Simulation summary

AM05 predicts that the (10-10) surface of Ba2SrS3 (P-3m1) (7.6 Å film) has a γ_surf of 0.92 J/m².